Crystal, Symmetry, System, Method, Remark, Result
2H-WS2, P63/mmc, "C on S's site next to a vacancy of W, 2H polytype, at the measured lattice, charge -2, C1 symmetry", r2SCAN meta-GGA, -, mean distance from C to 2 S neighbours (for the defect's C) 1.793 Å; net spin moment 0 μB
monoclinic (P21/c) Hf0.5Zr0.5O2 with Ge on 3.12% of the cation sites and Ce on 3.12% of the cation sites, -, "stress-free, one quasi-random Hf15Zr15GeCeO64 cell", DFT (PBEsol), not checked against measurements, shortest edge of the pseudocubic cell 5.119 Å; middle edge of the pseudocubic cell 5.177 Å; longest edge of the pseudocubic cell 5.315 Å
Ge(001)-2×1:H (otherwise fully H-covered) at −1.5% in-plane strain, -, "reaction Cl* + H* → HCl(g) (recombinative desorption) at neighbouring atoms of two dimers in one row (Ge-Cl and Ge-H), periodic surface cell, 2.48 nm²", r²SCAN+rVV10, this method missed its lab check on barriers; no saddle was found, "activation barrier 2.36 eV; overall barrier (largest rise from any state to a later one, desorption included) 2.36 eV"
"amorphous SiOCN (hydrogen content 11 at.%, cell composition Si40O40N18C10H14)", -, "reaction Si-O + HBr → Si-Br + H-O of one molecule with one Si-O bond, at one 1.67 Å bond selected for a low product energy, attacked Si coordinated by 3 O and 1 C, leaving O by 2 Si, Si–O–Si angle 153°", PBE0-D3(BJ) on r²SCAN+rVV10 geometries, not checked against measurements; the glass is a bond-switching model, energy of the molecule beside the bond before it reacts (relative to the free gas and the empty glass) -0.62 eV
hexagonal lanthanum sesquioxide, -, "Cu_La, charge +1, spin 1/2, about C1 symmetry, nucleus: La with 7 O at 2.33 to 2.81 Å, 2.81 Å from the atom with the most spin", HSE06 hybrid DFT, "a lower, rearranged state exists", net spin on the atom (in its Voronoi cell) -0.004 electrons; net d spin on the atom (in its PAW sphere) -0.002 electrons
reaction NH* → H* + N* on Al/Cu-terminated θ-CuAl2(101), -, -, harmonic transition-state theory on optB88-vdW//rev-vdW-DF2, the same calculation in rev-vdW-DF2 missed its lab check on barriers, log10 of the forward rate constant in s⁻¹ (200 °C) 1.3; log10 of the forward rate constant in s⁻¹ (300 °C) 3.4; log10 of the forward rate constant in s⁻¹ (400 °C) 4.9
protonolysis reaction WCl6 + (CH3)3CNH2 → W((CH3)3CNH)Cl5 + HCl in the gas phase, -, -, transition-state theory with Eckart tunneling on PBE0-D3(BJ)//ωB97X-D3(BJ), the same calculation in ωB97M-V missed its lab check on rates, "log10 of the rate constant in cm³ molecule⁻¹ s⁻¹ (100 °C, high-pressure limit) -26.7; log10 of the rate constant in cm³ molecule⁻¹ s⁻¹ (200 °C, high-pressure limit) -24.2; log10 of the rate constant in cm³ molecule⁻¹ s⁻¹ (300 °C, high-pressure limit) -22.6; log10 of the rate constant in cm³ molecule⁻¹ s⁻¹ (400 °C, high-pressure limit) -21.5"
α-cristobalite SiO2(101) with 4.9 single silanols per nm², -, "reaction O-H* + O-Zr(NMe2)3* → (O)2Zr(NMe2)2* + HNMe2 (later ligand exchange; following O-H* + Zr(NMe2)4 → O-Zr(NMe2)3* + HNMe2; the grafted Zr is bonded to one O and one OH of the surface), 1.63 nm² cell", RPBE//r²SCAN+rVV10, r2SCAN+rVV10 missed its lab check on barriers; the starting surface has a lower form, "activation barrier 0.03 eV; reverse barrier (from the adsorbed products) 0.81 eV; overall barrier (largest rise from any state to a later one, desorption included) 0.03 eV"
corundum (aluminum(III) oxide), -, "Ru_i, charge +1, spin 1/2, about Ci symmetry, nucleus: Al with 6 O at 1.84 to 2.05 Å, 2.84 Å from the atom with the most spin, mean of 2 alike", DD-PBE0 on HSE06 geometries, -, quadrupole coupling eQVzz/h of ²⁷Al -1.97 MHz; net spin on the atom (in its Voronoi cell) -0.002 electrons
bilayer of boron phosphide on WSSe (S-W-Se from the bottom) midway between AbA Ba and AbA Cb stacking, -, "stacking listed bottom to top, anions in uppercase, layers strained to a common in-plane lattice constant", rev-vdW-DF2, not checked against measurements, electrostatic potential step (vacuum above minus below) 827.0 mV
amorphous In-Zn oxide (In:Zn = 2:1), -, "O atom (bonded to 3 In and 1 Zn; 3.41 Å from the defect) at an O vacancy holding two H (charge +2; as one H on metal and a hydroxyl; the missing O was bonded to 4 In; nearest metals In at 1.9 Å, In at 2.0 Å, In at 2.4 Å, In at 2.6 Å and In at 3.3 Å)", LAK on r²SCAN geometries, such values missed their lab check; a learned potential made the glass; includes a lasting rearrangement of the glass, quadrupole coupling C_Q of ¹⁷O 1.28 MHz
ceria (ceric oxide), -, Ir_Ce, HSE06 hybrid DFT, "spin-orbit coupling matters here, and is left out; less sure for a partly filled d or f shell; r2SCAN misplaces the host's 4f levels; a charge may not be stable; the host's gap may be too narrow", transition level above valence band (+2/+1) 2.00 eV; transition level below conduction band (+2/+1) 1.63 eV; transition level above valence band (+1/0) 2.01 eV; transition level below conduction band (+1/0) 1.62 eV; transition level above valence band (-1/-2) 2.70 eV; transition level below conduction band (-1/-2) 0.93 eV